[ωB97M-V/SMD//B3LYP-D4] fifth transition state in the aqueous cleavage of the Si-N bond of Si(NH2)3-N(SiH3)2 (a cluster model of silicon nitride) by water (helped by HF), 3 further explicit waters, etchant at 1 mol/L, associative path; at this point: 2 H transfers: WBI of the Si–N bond to the leaving group = 0.61, q_IAO(central Si) = 1.71 e, partial charge on the leaving nitrogen from intrinsic atomic orbital analysis = -1.32 e
[ωB97M-V/SMD//B3LYP-D4] first intermediate formed when aqueous H3PO4 cleaves the Si-N bond of the silicon nitride model cluster Si(NH2)2F-N(SiH3)2, 3 further explicit waters, etchant at 1 mol/L, associative path; at this point: adduct: WBI of the Si–N bond to the leaving group = 0.75, q_IAO(central Si) = 1.81 e, partial charge on the leaving nitrogen from intrinsic atomic orbital analysis = -1.32 e, Si–O Wiberg index for the newly created bond = 0.49
[ωB97M-V/SMD//B3LYP-D4] second intermediate in Si–N bond cleavage of Si(NH2)3-NHBH2 (SiBN cluster model) by HF in water, 3 further explicit waters, etchant at 1 mol/L, associative path; at this point: adduct: WBI of the Si–N bond to the leaving group = 0.58, q_IAO(central Si) = 1.77 e, partial charge on the leaving nitrogen from intrinsic atomic orbital analysis = -0.90 e
[ωB97M-V/SMD//B3LYP-D4] first transition state in the aqueous cleavage of the Si-N bond of Si(NH2)2F-NHSiH3 (a cluster model of silicon nitride) by F⁻, no further explicit waters, etchant at 1 mol/L, associative path; at this point: Si-F forms: WBI of the Si–N bond to the leaving group = 0.76, q_IAO(central Si) = 1.83 e, partial charge on the leaving nitrogen from intrinsic atomic orbital analysis = -1.21 e, Wiberg index of the developing Si···F bond = 0.11
[ωB97M-V/SMD//B3LYP-D4] third intermediate in the aqueous cleavage of the Si-N bond of SiF3-NHSiH3 (a cluster model of silicon nitride) by water (helped by F⁻), 3 further explicit waters, etchant at 1 mol/L, associative path; at this point: adduct: WBI of the Si–N bond to the leaving group = 0.41, q_IAO(central Si) = 1.96 e, partial charge on the leaving nitrogen from intrinsic atomic orbital analysis = -0.94 e, Si–O Wiberg index for the newly created bond = 0.57
[ωB97M-V/SMD//B3LYP-D4] initial intermediate in the rupture of the Si-N bond of Si(NH2)3-NHSiH3, a molecular model of silicon nitride, by the NH2O⁻ anion in water, 3 further explicit waters, etchant at 1 mol/L, associative path; at this point: adduct: WBI of the Si–N bond to the leaving group = 0.69, q_IAO(central Si) = 1.69 e, partial charge on the leaving nitrogen from intrinsic atomic orbital analysis = -1.17 e, Si–O Wiberg index for the newly created bond = 0.48
[ωB97M-V/SMD//B3LYP-D4] third intermediate in the aqueous cleavage of the Si-N bond of Si(NH2)2F-NHSiH3 (a cluster model of silicon nitride) by NH2OH (by its O), 3 further explicit waters, etchant at 1 mol/L, associative path; at this point: adduct: WBI of the Si–N bond to the leaving group = 0.76, q_IAO(central Si) = 1.80 e, partial charge on the leaving nitrogen from intrinsic atomic orbital analysis = -1.19 e, Si–O Wiberg index for the newly created bond = 0.70
[ωB97M-V/SMD//B3LYP-D4] the third transition state in the aqueous cleavage of the Si-N bond of Si(NH2)2(OH)-NHSiH3 (a cluster model of silicon nitride) by HF with acetic acid, 3 further explicit waters, etchant at 1 mol/L, its parts already together, associative path; at this point: Si-O forms: WBI of the Si–N bond to the leaving group = 0.71, q_IAO(central Si) = 1.82 e, partial charge on the leaving nitrogen from intrinsic atomic orbital analysis = -1.20 e, Wiberg index of the developing Si···O bond = 0.18